Calculated properties

When the W/o-Hf$_{0.5}$Zr$_{0.5}$O$_{2}$/W stack in short circuit ((001)-oriented Pca2_1 film, (110)-oriented metal) (8-cation-layer ordered-alloy film, bcc-W electrodes strained to the film lattice, monodomain, sharp interfaces, P relative to cubic fluorite, top interface with 1/2 extra F per terminal cation) is calculated with LDA on r2SCAN+rVV10 geometries (remark: not checked against measurements), the change in mean electron barrier of both interfaces on polarization reversal (P$_{up}$ − P$_{down}$) is 0.14 eV and the ΔE (P$_{up}$ state minus P$_{down}$ state) is -0.18 J m⁻².